Simulation summary

orthorhombic InZn4P5 (space group Pca2_1) by r²SCAN+rVV10 → ΔE_f -0.21 eV per atom
cubic CoTiLiGe (space group F-43m) by DFT-r2SCAN → theoretical density 6.39 g/cm^3, E_hull (compound itself excluded from the hull) -7 meV atom⁻¹, E_coh 4.22 eV per atom